C11H15N3O3 (P2_1) | r2SCAN+rVV10 | E(VB) − E(VB−1) 0.00 eV
AgSbOS (P21) | r2SCAN meta-GGA | E(VB) − E(VB−1) 0.00 eV
BaPt(SO4)2 (C2/m) | r2SCAN meta-GGA | E(VB) − E(VB−1) 0.28 eV
Be2(BO3)Br (R-3c) | r2SCAN meta-GGA | E(VB) − E(VB−1) 0.00 eV
Na3ErCl6 (P2_1/c) | r2SCAN+rVV10 | E(VB) − E(VB−1) 0.00 eV
C10H4ClMnO4S (P-1) | r2SCAN+rVV10 | E(VB) − E(VB−1) 0.20 eV
K2GaB5O10·4H2O (C222_1) | r2SCAN meta-GGA | E(VB) − E(VB−1) 0.00 eV
C18H16N2O2S2 (P-1) | r2SCAN+rVV10 | E(VB) − E(VB−1) 0.06 eV
K2AlF5·H2O (Cmcm) | r2SCAN meta-GGA | E(VB) − E(VB−1) 0.00 eV
Sr3Sc2Bi4 (C2/m) | r2SCAN+rVV10 | E(VB) − E(VB−1) 0.00 eV
C12H12Br2N2Zn (P-1) | r2SCAN+rVV10 | E(VB) − E(VB−1) 0.01 eV
BiMg2VO6 (Pnma) | r2SCAN meta-GGA | E(VB) − E(VB−1) 0.00 eV
C12H24N3O12Sm (R3) | r2SCAN+rVV10 | E(VB) − E(VB−1) 0.00 eV
Rb4CdBr6 (R-3c) | r2SCAN+rVV10 | E(VB) − E(VB−1) 0.00 eV
C14H20N2O (P-1) | r2SCAN+rVV10 | E(VB) − E(VB−1) 0.02 eV
Li2CaPbBr6 (R3) | r2SCAN+rVV10 | E(VB) − E(VB−1) 0.48 eV